First-principles data

a shorted capacitor of wurtzite Al0.67Sc0.33N (0001) between Al(111) electrodes, 8 cation planes thick, ordered alloy with zigzag chains of the rarer cation, fcc Al strained to fit the film, abrupt single-domain model, polarized from bottom to top, with one N vacancy in the layer of cation plane 3 from the bottom, one per 55 Å², neutral cell / PBEsol on r²SCAN+rVV10 geometries (remark: not checked against measurements; an electrode reconstructed) / formation energy of a vacancy with respect to N2 at 0 K, without correction: 4.31 eV
(0001)-oriented wurtzite AlN between shorted (110)-oriented tungsten electrodes, 8 cation planes thick, bcc W strained to fit the film, abrupt single-domain model, polarized from bottom to top, with one N vacancy in the layer of cation plane 4 from the bottom, one per 42 Å², neutral cell / PBEsol with a finer k-mesh on r²SCAN+rVV10 geometries (remark: not checked against measurements) / formation energy of a vacancy with respect to N2 at 0 K, without correction: 5.40 eV